triclinic In4AlGa7P6As6 (P1, #1)
functional: LDA
remark: doubtful: it includes the strain energy of another functional's geometry
formation enthalpy: -0.28 eV/atom

Ca2AlCrF10 (P-1)
functional: PBEsol
formation enthalpy: -3.47 eV/atom

ZnSe (R3m)
functional: PBEsol
formation enthalpy: -0.67 eV/atom
experiment: ZnSe (F-43m): formation enthalpy -163.2 kJ/mol (298 K)

hexagonal Y-Cu-Pb compound YCuPb (P63mc, #186)
functional: PBEsol
formation enthalpy: -0.46 eV/atom

monoclinic Na4TaNb3Se6Te2 (Cm, #8)
functional: PBEsol
formation enthalpy: -0.91 eV/atom

orthorhombic ordered Si0.5Ge0.25Sn0.25 (Ama2, #40)
functional: PBEsol
formation enthalpy: 0.15 eV/atom

alpha-cristobalite GeO2 (P41212)
functional: SCAN+rVV10
remark: doubtful: it includes the strain energy of another functional's geometry
formation enthalpy: -1.78 eV/atom
experiment: GeO2 (phase not stated): formation enthalpy -536.8 kJ/mol (298 K)

orthorhombic Pt2GeBi (Pbcm, #57)
functional: PBEsol
formation enthalpy: -0.35 eV/atom

tetragonal Pd-Cu compound Pd5Cu4 (I4/mmm, #139)
functional: SOGGA
remark: doubtful: it includes the strain energy of another functional's geometry
formation enthalpy: -0.06 eV/atom

Zr2Ti2CrN5 (I4/mmm)
functional: rMS-RPBEl
remark: doubtful: it includes the strain energy of another functional's geometry
formation enthalpy: -1.33 eV/atom

rhombohedral LaYO3 (lanthanum yttrium oxide) (R-3, #148)
functional: PBEsol
formation enthalpy: -3.50 eV/atom

rhombohedral cobalt telluride (Co5Te6) (R-3, #148)
functional: LDA
remark: doubtful: it includes the strain energy of another functional's geometry
formation enthalpy: -0.12 eV/atom